First-principles data

Crystal & Functional & Shortest bond from adsorbate C to surface Ir [Å] & Longest C-C bond length within the adsorbate [Å] & C-H bond length within the adsorbate [Å] \\
\hline
CHCHCC on the (100) surface of iridium & rev-vdW-DF2 & 2.01 & 1.48 & 1.10 \\